With r²SCAN ΔSCF on r²SCAN+rVV10 geometries, we obtain for a surface Ru atom (bonded to O and 9 Ru, and to Ge of the adsorbate; 1.1 Å below the adsorbate-free surface's top heavy atom) beside reacted GeH4 (split into GeH3 (on Ru) and H (on Ru)) on Ru(0001) surface with a 1/4 ML p(2×2) oxygen adlayer in hcp hollow sites (θ = 0.99 nm⁻²) (remark: its lab check passed, but had no case like this; other products may be lower) a Ru 3d5/2 BE (vs. E<sub>F</sub>, one-point calibration to experiment) of 280.01 eV, a ΔBE(Ru 3d5/2) vs. the substrate peak of 0.02 eV, an initial-state term of ΔE<sub>B</sub>(Ru 3d5/2) relative to the substrate line of 0.11 eV and a final-state term of ΔE<sub>B</sub>(Ru 3d5/2) relative to the substrate peak of -0.09 eV.